Calculated properties

OH-terminated amorphous SiO$_{2}$ (4.1 OH nm⁻²), reaction O-H* + RuCpEt(CO)2 → O-RuEt(CO)2* + CpH (RuCpEt(CO)2 = dicarbonyl(cyclopentadienyl)(ethyl)ruthenium) at a full inhibitor layer of bis(dimethylamino)dimethylsilane (bound by SiMe2(NMe2)2 + H* → SiC4H12N* + C2H7N; 2.1 per nm²), 1.45 nm² cell, gas at 10 Pa
functional: transition-state theory on optB88-vdW//r²SCAN+rVV10
remark: not checked against measurements; an unconfirmed saddle; one patch of a glass that a learned potential made; the separated products may be too high; the slab has a lower form; with estimated vibrations
log10 of the site-normalised net rate (s⁻¹) at 150 °C, parallel reactions not considered: -17.5
log10 of the site-normalised net rate (s⁻¹) at 250 °C, parallel reactions not considered: -14.6
log10 of the site-normalised net rate (s⁻¹) at 350 °C, parallel reactions not considered: -12.5

hydroxylated monoclinic ZrO2(-111), with 4.5 bridging OH per nm², carrying the product of Ru(acac)2(CO)2 → Ru(acac)(CO)2* + acac*, reaction Ru(acac)(CO)2* + H2 → RuH(CO)2* + Hacac, 1.33 nm² cell, gas at 10 Pa
functional: transition-state theory on r²SCAN+rVV10
remark: not checked against measurements; a higher saddle may lie on the way; the precursor's own reaction is doubtful
log10 of the site-normalised net rate (s⁻¹) at 150 °C, parallel reactions not considered: -13.3
log10 of the site-normalised net rate (s⁻¹) at 250 °C, parallel reactions not considered: -10.1
log10 of the site-normalised net rate (s⁻¹) at 350 °C, parallel reactions not considered: -8.0
log10 of the site-normalised net rate (s⁻¹) at 450 °C, parallel reactions not considered: -6.5

H/Si(110) (1 H on each first-layer Si), reaction Si-H* + Hf(NEtMe)4 → Si-Hf(NEtMe)3* + HNEtMe (Hf(NEtMe)4 = tetrakis(ethylmethylamido)hafnium), 1.25 nm² cell, gas at 10 Pa
functional: transition-state theory on optB88-vdW//r²SCAN+rVV10
remark: r2SCAN+rVV10 missed its lab check on sticking probabilities; a higher saddle may lie on the way; crowded by its periodic images
log10 of the site-normalised net rate (s⁻¹) at 150 °C, parallel reactions not considered: -0.6
log10 of the site-normalised net rate (s⁻¹) at 250 °C, parallel reactions not considered: -1.0
log10 of the site-normalised net rate (s⁻¹) at 350 °C, parallel reactions not considered: -1.3
log10 of the site-normalised net rate (s⁻¹) at 450 °C, parallel reactions not considered: -1.5

amorphous Al2O3 with 7.2 OH per nm², carrying the product of O-H* + Ru(acac)2(CO)2 → O-Ru(acac)(CO)2* + Hacac, reaction Ru(acac)(CO)2* + H2 → RuH(CO)2* + Hacac, 2.22 nm² cell, gas at 10 Pa
functional: transition-state theory on rev-vdW-DF2//r²SCAN+rVV10
remark: not checked against measurements; one patch of a glass that a learned potential made; the slab has a lower form
log10 of the site-normalised net rate (s⁻¹) at 150 °C, parallel reactions not considered: -1.3
log10 of the site-normalised net rate (s⁻¹) at 250 °C, parallel reactions not considered: -0.6
log10 of the site-normalised net rate (s⁻¹) at 350 °C, parallel reactions not considered: -0.1
log10 of the site-normalised net rate (s⁻¹) at 450 °C, parallel reactions not considered: 0.2

clean (110) facet of W, reaction Mo(NMe2)4 → Mo(NMe2)3* + NMe2* (Mo(NMe2)4 = tetrakis(dimethylamido)molybdenum) at a full inhibitor layer of butanethiol (bound by BuSH → C4H9S* + ½ H2; 6.1 per nm²), 1.48 nm² cell, gas at 10 Pa
functional: transition-state theory on rev-vdW-DF2//r²SCAN+rVV10
remark: not checked against measurements; a surface atom is drawn up, over an unknown barrier; from a constrained structure, not a true saddle; the final products' energy is unknown; with estimated vibrations
log10 of the site-normalised net rate (s⁻¹) at 150 °C, parallel reactions not considered: -110.6
log10 of the site-normalised net rate (s⁻¹) at 250 °C, parallel reactions not considered: -90.6
log10 of the site-normalised net rate (s⁻¹) at 350 °C, parallel reactions not considered: -77.1

H/Ge(100)-(2×1) at one H per dimer atom, reaction Ge-H* + MoO2Cl2 → Ge-Cl* + MoHO2Cl, 1.28 nm² cell, gas at 10 Pa
functional: transition-state theory on optB88-vdW//r²SCAN+rVV10
remark: r2SCAN+rVV10 missed its lab check on sticking probabilities
log10 of the site-normalised net rate (s⁻¹) at 150 °C, parallel reactions not considered: -4.0
log10 of the site-normalised net rate (s⁻¹) at 250 °C, parallel reactions not considered: -3.3
log10 of the site-normalised net rate (s⁻¹) at 350 °C, parallel reactions not considered: -2.8
log10 of the site-normalised net rate (s⁻¹) at 450 °C, parallel reactions not considered: -2.4

clean (110) facet of Mo, reaction AlCl3 → AlCl* + Cl* + Cl* at a full inhibitor layer of (dimethylamino)trimethylsilane (bound by SiMe3(NMe2) → SiC5H14N* + ½ H2; 2.0 per nm²), 1.54 nm² cell, gas at 10 Pa
functional: transition-state theory on r²SCAN+rVV10
remark: not checked against measurements; a higher saddle may lie on the way; the inhibitors move aside, over an unknown barrier; with estimated vibrations
log10 of the site-normalised net rate (s⁻¹) at 150 °C, parallel reactions not considered: 4.3
log10 of the site-normalised net rate (s⁻¹) at 250 °C, parallel reactions not considered: 4.3
log10 of the site-normalised net rate (s⁻¹) at 350 °C, parallel reactions not considered: 4.1

clean (111) facet of Cu, reaction [C4H9S]* + HfCp(OMe)3 → OMe* + [C4H9S]Hf(C5H5)(OMe)2 (HfCp(OMe)3 = (cyclopentadienyl)trimethoxohafnium) at a full inhibitor layer of butanethiol (bound by BuSH → C4H9S* + ½ H2; 6.1 per nm²), 1.48 nm² cell, gas at 10 Pa
functional: transition-state theory on r²SCAN+rVV10
remark: not checked against measurements; a surface atom is drawn up, over an unknown barrier; an inhibitor lifts off the surface, over an unknown barrier; from a constrained structure, not a true saddle; the final products' energy is unknown; with estimated vibrations
log10 of the site-normalised net rate (s⁻¹) at 150 °C, parallel reactions not considered: -47.4
log10 of the site-normalised net rate (s⁻¹) at 250 °C, parallel reactions not considered: -39.1
log10 of the site-normalised net rate (s⁻¹) at 350 °C, parallel reactions not considered: -33.5

OH-terminated amorphous HfO$_{2}$ (6.7 OH nm⁻²), reaction O-H* + Hf(MeCp)2Me2 → O-Hf(MeCp)2Me* + CH4 (Hf(MeCp)2Me2 = dimethylbis(methylcyclopentadienyl)hafnium) at a full inhibitor layer of acetylacetone (enol) (bound by Hacac + OH* → C5H7O2* + H2O; 3.3 per nm²), less one molecule per cell,, 1.19 nm² cell, gas at 10 Pa
functional: transition-state theory on rev-vdW-DF2//r²SCAN+rVV10
remark: not checked against measurements; a surface atom is drawn up, over an unknown barrier; an unconfirmed saddle; one patch of a glass that a learned potential made; with estimated vibrations
log10 of the site-normalised net rate (s⁻¹) at 150 °C, parallel reactions not considered: -17.1
log10 of the site-normalised net rate (s⁻¹) at 250 °C, parallel reactions not considered: -14.5
log10 of the site-normalised net rate (s⁻¹) at 350 °C, parallel reactions not considered: -12.6

bare cubic-phase TaN(100) with a distortion, reaction [C2H6N]* + HfCl4 → Cl* + [C2H6N]HfCl3 at a full inhibitor layer of bis(dimethylamino)dimethylsilane (bound by SiMe2(NMe2)2 → SiC4H12N* + C2H6N*; 1.3 per nm²), 1.54 nm² cell, gas at 10 Pa
functional: transition-state theory on optB88-vdW//r²SCAN+rVV10
remark: not checked against measurements; from a constrained structure, not a true saddle; in the adsorbed product the ligand only bridges to the surface; its electronic state is in doubt; the ideal slab's distortion is peculiar to this cell; the true top may be higher; with estimated vibrations
log10 of the site-normalised net rate (s⁻¹) at 150 °C, parallel reactions not considered: -3.4
log10 of the site-normalised net rate (s⁻¹) at 250 °C, parallel reactions not considered: -0.7
log10 of the site-normalised net rate (s⁻¹) at 350 °C, parallel reactions not considered: -0.5

OH-terminated amorphous Ta$_{2}$O$_{5}$ (4.7 OH nm⁻²), reaction C2H5O* + H2O → EtOH + OH* at a full inhibitor layer of ethanol (bound by EtOH + OH* → C2H5O* + H2O; 4.7 per nm²), 1.27 nm² cell, gas at 10 Pa
functional: transition-state theory on r²SCAN+rVV10
remark: this method missed its lab check on layers' densities and losses; one patch of a glass that a learned potential made; the loss may only thin the layer; the slab has a lower form
log10 of the site-normalised net rate (s⁻¹) at 150 °C, parallel reactions not considered: 1.2
log10 of the site-normalised net rate (s⁻¹) at 250 °C, parallel reactions not considered: 1.2
log10 of the site-normalised net rate (s⁻¹) at 350 °C, parallel reactions not considered: 1.1
log10 of the site-normalised net rate (s⁻¹) at 450 °C, parallel reactions not considered: 1.1

native W oxide modelled as amorphous WO$_{3}$ at an OH density of 4.1 nm⁻², after the reaction O-H* + MoO$_{2}$Br$_{2}$ → O-MoO$_{2}$Br* + HBr, reaction MoO2Br* + H2 → MoHOBr(OH)*, 1.46 nm² cell, gas at 10 Pa
functional: transition-state theory on optB88-vdW//r²SCAN+rVV10
remark: not checked against measurements; one patch of a glass that a learned potential made; the product can fall back, so it assumes a further step that takes 1 s; with estimated vibrations
log10 of the site-normalised net rate (s⁻¹) at 150 °C, parallel reactions not considered: -16.1
log10 of the site-normalised net rate (s⁻¹) at 250 °C, parallel reactions not considered: -15.2
log10 of the site-normalised net rate (s⁻¹) at 350 °C, parallel reactions not considered: -14.7
log10 of the site-normalised net rate (s⁻¹) at 450 °C, parallel reactions not considered: -14.3

bare TiN(100), reaction [C7H6O]* + Mo(CO)6 → [C7H6O]Mo(CO)5* + CO at a full inhibitor layer of benzaldehyde (bound by benzaldehyde → benzaldehyde*; 2.2 per nm²), less one molecule per cell,, 1.78 nm² cell, gas at 10 Pa
functional: transition-state theory on optB88-vdW//r²SCAN+rVV10
remark: not checked against measurements; its electronic state is in doubt; with estimated vibrations
log10 of the site-normalised net rate (s⁻¹) at 150 °C, parallel reactions not considered: 4.1
log10 of the site-normalised net rate (s⁻¹) at 250 °C, parallel reactions not considered: 3.5
log10 of the site-normalised net rate (s⁻¹) at 350 °C, parallel reactions not considered: 2.8

model of the native oxide film on cobalt, wurtzite CoO(0001) with bridging OH at a surface density of 5.7 nm⁻², reaction Ru(EtCp)2 → C14H17Ru* + H* (by C-H scission, and then H2O leaves to the gas; Ru(EtCp)2 = bis(ethylcyclopentadienyl)ruthenium) at a full inhibitor layer of 3-hexyne (bound by hexyne + H* → C6H11*; 2.8 per nm²), 1.40 nm² cell, gas at 10 Pa
functional: transition-state theory on HSE06-D3(BJ)//r²SCAN+rVV10
remark: not checked against measurements; from a constrained structure, not a true saddle; the highest top is that of the by-product's leaving; the true top may be higher; with estimated vibrations
log10 of the site-normalised net rate (s⁻¹) at 150 °C, parallel reactions not considered: -28.0
log10 of the site-normalised net rate (s⁻¹) at 250 °C, parallel reactions not considered: -22.9
log10 of the site-normalised net rate (s⁻¹) at 350 °C, parallel reactions not considered: -19.4

4H-SiC(0001), with one H on each top Si atom, reaction Si-H* + Hf(MeCp)2Me(OMe) → Si-Me* + HfH(MeCp)2(OMe) (Hf(MeCp)2Me(OMe) = methoxo(methyl)bis(methylcyclopentadienyl)hafnium), 0.98 nm² cell, gas at 10 Pa
functional: transition-state theory on optB88-vdW//r²SCAN+rVV10
remark: r2SCAN+rVV10 missed its lab check on sticking probabilities; a lower path may exist; on the hexagonally stacked one of this polytype's two terraces; with estimated vibrations
log10 of the site-normalised net rate (s⁻¹) at 150 °C, parallel reactions not considered: -25.7
log10 of the site-normalised net rate (s⁻¹) at 250 °C, parallel reactions not considered: -21.6
log10 of the site-normalised net rate (s⁻¹) at 350 °C, parallel reactions not considered: -18.8
log10 of the site-normalised net rate (s⁻¹) at 450 °C, parallel reactions not considered: -16.8

clean (111) facet of Rh, reaction MoO2Cl2 → MoO2Cl* + Cl* at a full inhibitor layer of butanethiol (bound by BuSH → C4H9S* + ½ H2; 7.0 per nm²), 0.99 nm² cell, gas at 10 Pa
functional: transition-state theory on rev-vdW-DF2//r²SCAN+rVV10
remark: not checked against measurements; a product has no bond to the surface, and might desorb; an inhibitor lifts off the surface, over an unknown barrier; an unconfirmed saddle; includes a rearrangement of the surface; its electronic state is in doubt; r2SCAN+rVV10's magnetism here may be an artefact; the inhibitors move aside, over an unknown barrier; the product can fall back, so it assumes a further step that takes 1 s; with estimated vibrations
log10 of the site-normalised net rate (s⁻¹) at 250 °C, parallel reactions not considered: -14.7
log10 of the site-normalised net rate (s⁻¹) at 400 °C, parallel reactions not considered: -14.3
log10 of the site-normalised net rate (s⁻¹) at 550 °C, parallel reactions not considered: -14.1

clean (10$\bar{1}$0) facet of Ru, reaction Ru(EtCp)2 → C14H17Ru* + H* (by C-H scission; Ru(EtCp)2 = bis(ethylcyclopentadienyl)ruthenium) at a full inhibitor layer of aniline (bound by aniline → C6H6N* + ½ H2; 3.3 per nm²), less one molecule per cell,, 0.92 nm² cell, gas at 10 Pa
functional: transition-state theory on r²SCAN+rVV10
remark: not checked against measurements; assumes that the H is carried off; crowded by its periodic images; r2SCAN+rVV10's magnetism here may be an artefact; with estimated vibrations
log10 of the site-normalised net rate (s⁻¹) at 150 °C, parallel reactions not considered: 4.2
log10 of the site-normalised net rate (s⁻¹) at 250 °C, parallel reactions not considered: 4.1
log10 of the site-normalised net rate (s⁻¹) at 350 °C, parallel reactions not considered: 4.1

hexagonal La$_{2}$O$_{3}$(0001) surface with a hydroxyl density of 10.0 OH/nm², reaction O-H* + Hf(NMe2)4 → O-Hf(NMe2)3* + HNMe2 (Hf(NMe2)4 = tetrakis(dimethylamido)hafnium) at a full inhibitor layer of butanethiol (bound by BuSH + OH* → C4H9S* + H2O; 5.8 per nm²), less one molecule per cell,, 1.20 nm² cell, gas at 10 Pa
functional: transition-state theory on ωB97M-V//r²SCAN+rVV10
remark: not checked against measurements; from a constrained structure, not a true saddle; the final products' energy is unknown; the slab has a lower form; the surface has many forms, and lower ones may exist; with estimated vibrations
log10 of the site-normalised net rate (s⁻¹) at 150 °C, parallel reactions not considered: -56.7
log10 of the site-normalised net rate (s⁻¹) at 250 °C, parallel reactions not considered: -47.4
log10 of the site-normalised net rate (s⁻¹) at 350 °C, parallel reactions not considered: -41.1

amorphous Si$_{3}$N$_{4}$ with 4.3×10¹⁴ cm⁻² NH$_{2}$ and 4.3×10¹⁴ cm⁻² NH, reaction N-H* + SiCl4 → N-SiCl3* + HCl, 1.16 nm² cell, gas at 10 Pa
functional: transition-state theory on optB88-vdW//r²SCAN+rVV10
remark: r2SCAN+rVV10 missed its lab check on sticking probabilities; a lower path may exist; an adduct forms first, over the path's highest saddle; includes a surface proton's move; its edge-sharing tetrahedra may be unusually reactive; one patch of a glass that a learned potential made; the adsorbed by-product has given its proton to another atom; the slab has a lower form
log10 of the site-normalised net rate (s⁻¹) at 150 °C, parallel reactions not considered: 3.2
log10 of the site-normalised net rate (s⁻¹) at 250 °C, parallel reactions not considered: 2.6
log10 of the site-normalised net rate (s⁻¹) at 350 °C, parallel reactions not considered: 2.2
log10 of the site-normalised net rate (s⁻¹) at 450 °C, parallel reactions not considered: 1.9

hydroxylated (0001) surface of wurtzite ZnO with 5.6 bridging OH groups per nm², reaction O-[C3H9Si]* + MoCl5 → O-MoCl4* + [C3H9Si]Cl at a full inhibitor layer of (dimethylamino)trimethylsilane (bound by SiMe3(NMe2) + H* → SiC3H9* + C2H7N; 2.8 per nm²), 1.44 nm² cell, gas at 10 Pa
functional: transition-state theory on r²SCAN+rVV10
remark: not checked against measurements; a surface atom is drawn up, over an unknown barrier; from a constrained structure, not a true saddle; may be too low, as electrons probably enter the slab's coarsely sampled conduction band; other bonds change too; the polar slab has an unscreened field; the top may be a constrained point on the way into the layer; with estimated vibrations
log10 of the site-normalised net rate (s⁻¹) at 250 °C, parallel reactions not considered: -9.4
log10 of the site-normalised net rate (s⁻¹) at 400 °C, parallel reactions not considered: -7.6
log10 of the site-normalised net rate (s⁻¹) at 550 °C, parallel reactions not considered: -6.5

Si$_{0.5}$Ge$_{0.5}$(100) terminated with OH on the Si atom and H on the Ge atom of every dimer, on alternate sides of the row, reaction Ge-H* + Ru(EtCp)2 → Ge-Ru(EtCp)* + EtCpH (Ru(EtCp)2 = bis(ethylcyclopentadienyl)ruthenium) at a full inhibitor layer of (dimethylamino)trimethylsilane (bound by SiMe3(NMe2) + H* → SiC3H9* + C2H7N; 3.3 per nm²), 1.22 nm² cell, gas at 10 Pa
functional: transition-state theory on r²SCAN+rVV10
remark: not checked against measurements; a structure isn't fully relaxed; from a constrained structure, not a true saddle; one random arrangement of the alloy; the final products' energy is unknown; with estimated vibrations
log10 of the site-normalised net rate (s⁻¹) at 150 °C, parallel reactions not considered: -74.4
log10 of the site-normalised net rate (s⁻¹) at 250 °C, parallel reactions not considered: -60.3
log10 of the site-normalised net rate (s⁻¹) at 350 °C, parallel reactions not considered: -50.8

disordered RuO$_{2}$/Ru(0001) with 3.8 OH nm⁻², a stand-in for ruthenium's native oxide, reaction O-H* + HfCl4 → O-HfCl3* + HCl at a full inhibitor layer of butanethiol (bound by BuSH + OH* → C4H9S* + H2O; 3.8 per nm²), less one molecule per cell,, 1.57 nm² cell, gas at 10 Pa
functional: transition-state theory on r²SCAN+rVV10
remark: not checked against measurements; its electronic state is in doubt; one patch of a glass that a learned potential made; the reference layer relaxed to a lower form; with estimated vibrations
log10 of the site-normalised net rate (s⁻¹) at 150 °C, parallel reactions not considered: 0.5
log10 of the site-normalised net rate (s⁻¹) at 250 °C, parallel reactions not considered: 2.8
log10 of the site-normalised net rate (s⁻¹) at 350 °C, parallel reactions not considered: 3.3